DFT results

a-Al<sub>2</sub>SiO<sub>5</sub>, reaction Si-O + NH3 → Si-NH2 + H-O of one molecule with one Si-O bond, one typical scissile bond of 1.61 Å, first coordination shell of the attacked Si: 4 O, of the leaving O: 1 Si and 1 Al subtending 150°
functional: r2SCAN+rVV10
remark: a learned potential made the glass; other bonds change too
zero-point energy correction to the pre-reaction complex energy (relative to the free gas and the empty glass): 0.21 eV